Computed values

Within HISS, a (010) thin film of Bi$_5$Sb$_7$ (~13 Å thick ({11-20} of the parent hexagonal lattice)) is found to have an ionization potential (IP) of 4.62 eV.
Sn substituting for Se (site 1 of 2) in GaSe [P-6m2] (1 in 16) was studied in PBEsol+D3(BJ), where its calculated highest occupied to lowest unoccupied eigenvalue gap equals 0.000 eV.
Pt substituting for Ti (site 1 of 2) in Ti2Si2MoC5 [P3m1] (1 in 8) was studied in SCAN (remark: doubtful: it includes the strain energy of another functional's geometry), where its energy of substitution equals 2.19 eV.
Within r2SCAN meta-GGA, Ge substituting for As in AsOF [P21/c] (1 in 8) is found to have a total magnetization of the cell of 1 Bohr magnetons and a maximum local spin moment of 0.163 Bohr magnetons.